Calculated properties

| Crystal | Symmetry | Case | Functional | Remark | Single-spin-channel residual resistivity ρ0 (spin parallel to the initial magnetisation) [μΩ-cm] | Spin-down residual resistivity (spin antiparallel to the initial moments) [μΩ-cm] |
|---|---|---|---|---|---|---|
| cobalt aluminide | Pm-3m, cubic | randomly distributed O interstitials, concentration of 11.8 per 100 lattice sites, magnetic moments initialized parallel, no lattice vibrations, isotropic average | PBEsol + Kubo-Greenwood | not checked against measurements; the interstitials may not be on their most stable site; another site could change it twofold or more; not fully relaxed | 400 | 490 |
| trinickel aluminide | Pm-3m, cubic | random distribution of aluminum vacancies, 2.9 per 100 lattice sites, i.e. 12% of the Al sublattice, ferromagnetic initialization, static lattice, directionally averaged | LDA + Kubo-Greenwood on PBEsol geometries | the extrapolation to zero broadening is over 20% unsure; may be somewhat high, as the method gives the perfect crystal a resistivity too; spin-orbit coupling, which is left out, would probably raise it; any ferromagnetism of this host is weak, and may not be real | 43 | 37 |